Compound  Space group  Theory  Result
PuMoF6  C2/m  r2SCAN+U  sizes of spin moments (with spin-orbit coupling, Pu) 4.35 μB; sizes of spin moments (with spin-orbit coupling, Mo) 1.70 μB; net spin moment (with spin-orbit coupling) 7.86 μB per formula unit
PuIBrCl  Imm2  r2SCAN+rVV10  sizes of spin moments (with spin-orbit coupling, Pu) 4.57 μB; net spin moment (with spin-orbit coupling) 4.85 μB per formula unit
Ni7Pt5  C222  DFT (r2SCAN)  sizes of spin moments (with spin-orbit coupling, Pt) 0.24 μB; net spin moment (with spin-orbit coupling) 6.99 μB per formula unit
NaFe(TeO3)2  Pbca  r2SCAN+U  sizes of spin moments (with spin-orbit coupling, Fe) 3.96 μB
Fr2NpO3  Cmc2_1  r2SCAN+rVV10  sizes of spin moments (with spin-orbit coupling, Np) 2.17 μB
Pb2NpTeO8  P21/c  DFT (r2SCAN)  sizes of spin moments (with spin-orbit coupling, Np) 0.78 μB; net spin moment (with spin-orbit coupling) 0.93 μB per formula unit
RbPb2PuO6  R3  r2SCAN+U  sizes of spin moments (with spin-orbit coupling, Pu) 1.20 μB
Rb2UIBr5  Cm  r2SCAN+U  sizes of spin moments (with spin-orbit coupling, U) 1.85 μB; net spin moment (with spin-orbit coupling) 1.90 μB per formula unit
CsRbNpF6  P-31c  DFT (r2SCAN)  sizes of spin moments (with spin-orbit coupling, Np) 2.45 μB
ScTaFeCo  F-43m  DFT (r2SCAN)  sizes of spin moments (with spin-orbit coupling, Sc) 0.26 μB; sizes of spin moments (with spin-orbit coupling, Ta) 0.38 μB; sizes of spin moments (with spin-orbit coupling, Fe) 1.20 μB; sizes of spin moments (with spin-orbit coupling, Co) 1.22 μB; net spin moment (with spin-orbit coupling) 1.12 μB per formula unit
FeRh6Pt2  P4_2/mnm  DFT (r2SCAN)  sizes of spin moments (with spin-orbit coupling, Fe) 3.39 μB
CrIr4CuGa2  P4/mmm  DFT (r2SCAN)  sizes of spin moments (with spin-orbit coupling, Cr) 2.44 μB